Computed values

* Pb$_7$Bi$_4$Te$_{11}$Se$_2$ (P$\bar{1}$): r2SCAN meta-GGA mass density 7.37 g/cm^3, energy relative to the most stable decomposition products 33 meV atom⁻¹, E$_{coh}$ per atom 2.86 eV per atom
* NaFeS$_2$ (Pna2$_1$): r2SCAN meta-GGA mass density 2.58 g/cm^3, energy relative to the most stable decomposition products -1 meV atom⁻¹, E$_{coh}$ per atom 3.82 eV per atom
* Ti$_3$Ni$_{20}$P$_6$ (Fm$\bar{3}$m): DFT (PBEsol) mass density 7.65 g/cm^3, DOS(E$_F$) 0.72 per eV per atom
* Pd2B (P42/mnm): r2SCAN meta-GGA mass density 9.55 g/cm^3, energy relative to the most stable decomposition products 23 meV atom⁻¹, E$_{coh}$ per atom 5.05 eV per atom, DOS(E$_F$) 0.27 per eV per atom; vs lab value: Pd2B (orthorhombic, Pnnm): density = 9.93 g/cm³ (theoretical density from lattice)
* ZnSn2Br6 (Cm): r2SCAN meta-GGA mass density 3.99 g/cm^3, energy relative to the most stable decomposition products 40 meV atom⁻¹, E$_{coh}$ per atom 2.64 eV per atom
* Ca$_2$InO(OH)$_3$ (P3m1): r2SCAN meta-GGA mass density 3.12 g/cm^3, E$_{coh}$ per atom 4.41 eV per atom, DOS(E$_F$) 0.036 per eV per atom
* ScAlO3 (P63mc): r2SCAN meta-GGA mass density 3.85 g/cm^3, energy relative to the most stable decomposition products 38 meV atom⁻¹, E$_{coh}$ per atom 6.77 eV per atom; vs lab value: ScAlO3 (perovskite, Pnma): density = 4.28 g/cm³
* GdFeO3-type lanthanum titanium trioxide: r2SCAN+U mass density 6.18 g/cm^3, energy relative to the most stable decomposition products -69 meV atom⁻¹
* Mo2Si (P6222): DFT (PBEsol) mass density 8.55 g/cm^3, energy relative to the most stable decomposition products 57 meV atom⁻¹, DOS(E$_F$) 0.61 per eV per atom
* Na$_4$UO$_5$ (I4/m): r2SCAN+rVV10 mass density 5.35 g/cm^3, energy relative to the most stable decomposition products -70 meV atom⁻¹, E$_{coh}$ per atom 5.03 eV per atom
* RbCu$_3$O$_2$ (P$\bar{3}$m1): r2SCAN meta-GGA mass density 4.38 g/cm^3, energy relative to the most stable decomposition products 11 meV atom⁻¹, E$_{coh}$ per atom 3.80 eV per atom
* Al$_6$N$_5$ (P3m1): r2SCAN meta-GGA mass density 3.16 g/cm^3, energy relative to the most stable decomposition products 120 meV atom⁻¹, E$_{coh}$ per atom 5.50 eV per atom, DOS(E$_F$) 0.04 per eV per atom